Calculated properties

calcium metavanadate [C2/m, #12], (20-1) surface by r²SCAN => valence band maximum below the vacuum level 8.55 eV
Cs2Bi2V2WO12 [C2/c, #15], (010) surface by PBEsol => valence band maximum below the vacuum level 5.78 eV
ZnBeS2 [R3m, #160], (11-20) surface by r²SCAN+rVV10 => valence band maximum below the vacuum level 6.35 eV
(NS2)(AsF6) [C2/m], (11-1) surface by r²SCAN+rVV10 => valence band maximum below the vacuum level 8.30 eV
PON [P212121], (001) surface by r²SCAN => valence band maximum below the vacuum level 8.25 eV
Rb2HfO3 [P21/m], (10-1) surface by r²SCAN => valence band maximum below the vacuum level 3.79 eV
LiLaPt2O4 [P42/mmc, #131], (100) surface by r²SCAN => valence band maximum below the vacuum level 1.49 eV
BeGaAsTe [Pmn21, #31], (010) surface by r²SCAN+rVV10 => valence band maximum below the vacuum level 5.19 eV